First-principles data

formula; space group; system; method; remark; result; measured
Pt2Sn3; R-3c; (10-11) surface, 11.1 Å film; PBEsol; -; surface energy γ 1.1 J m-2; -
CaVB4; P6/mmm; Nb substituting for V, 1 in 4; r2SCAN; -; "lattice constant a 3.063 angstrom; c lattice constant 7.309 angstrom; average of the 12 shortest interatomic distances from the doping site 2.381 angstrom; relative change in volume per atom 2.352 %"; -
Hf4GeSi; P4/mcc, no. 124; -; r²SCAN+SOC; -; mean density of states in a window of roughly ±0.4 eV centred on EF 0.400 states/eV per atom; -
Li2BrI (0 1 0); Cm, no. 8; 6.5 Å thick film; PBEsol; -; surface energy γ 0.2 J m-2; -
Ga4InP2Sb3; R3m, no. 160; neutral vacant antimony site (site 1 of 3), 30-atom host supercell; PBEsol; -; mean density of states in a window of roughly ±0.4 eV centred on EF 0.214 states/eV per atom; -
Mo3Ge4Si2; C2/m, no. 12; gallium substitutional on germanium (next to 3 Ge, 5 Mo and 2 Si), 1 out of 12; PBEsol; -; mean density of states in a window of roughly ±0.4 eV centred on EF 0.247 states/eV per atom; -
Co-Ni-Cu compound Co2Ni2Cu; P-3m1, no. 164; (10-10)-oriented surface, 6.4 Å thick film; PBEsol; -; E_vac − EF 4.6 eV; -
Sc-Cu-Sn compound Sc2Cu2Sn; Cmmm, no. 65; (1 1 0)-oriented surface, 15.8 Å thick film; HISS; doubtful: it includes the strain energy of another functional's geometry; surface energy γ 1.5 J m-2; -
Y-Pt-Ga compound YPt6Ga; P4/mmm, no. 123; lithium substitutional on gallium, 1 out of 4; PBEsol; -; energy of substitution 0.4 eV; -
alpha-cristobalite silicon(IV) oxide; P41212, no. 92; iron substitutional on silicon, 25% Fe substitution; HSE06; -; "calculated widest DOS gap near the Fermi level EF 2.201 eV; calculated electronic gap between occupied and empty levels 2.082 eV; total magnetic moment per cell 4 μB; maximum site-projected spin moment 3.247 μB"; undoped SiO2 (amorphous): band gap = 8.9 eV (approximate)
radium scandium platinum oxide (Ra2ScPtO6); Fm-3m, no. 225; neutral vacant oxygen site, 40-atom supercell, elemental reference states; PBEsol; -; defect formation energy 2.6 eV; -
Fe2In3GaSe8; C2; -; PBEsol; -; magnetic moment per atom 0.6 μB/atom; -
pyrite-type palladium dinitride; Pa-3, no. 205; titanium substitutional on palladium, 1 out of 16; r²SCAN+D3(BJ); -; energy of substitution -2.3 eV; -
SnHf4Se9Te; Cm, no. 8; neutral vacant selenium site (site 9 of 9), 30-atom host supercell; rVV10; -; mean density of states in a window of roughly ±0.4 eV centred on EF 0.180 states/eV per atom; -
B-ditantalum pentoxide; -; iridium substitutional on tantalum, 25% Ir substitution; HISS; doubtful; calculated widest DOS gap near the Fermi level EF 1.933 eV; undoped Ta2O5 (phase not stated): band gap = 4.0 eV
ZrPt4Pd; Cmcm; -; HSE06; -; calculated band-gap energy 0.0 eV; -